{"compound": "non-crystalline SiO2 carrying 4.1 OH per nm² of surface", "system": "surface O atom (bonded to Si, and to Si of the adsorbate; 0.5 Å below the adsorbate-free surface's top heavy atom; one of 3 alike) beside the adsorbed product of the step O-H* + (O)2Si(OEt)2* → (O)3Si(OEt)* + EtOH (earlier: Si(OEt)4 binds at O-H and loses OEt as EtOH, then the grafted group loses OEt as EtOH to another O-H), surface concentration Γ = 0.69 nm⁻²", "method": "r2SCAN+rVV10", "remark": "one small patch, and a learned potential made the glass; the surface is metastable, as it has a lower form; the product may have lower forms", "length of the O–Si bond [Å]": 1.65, "O–Si bond length to the adsorbate [Å]": 1.65}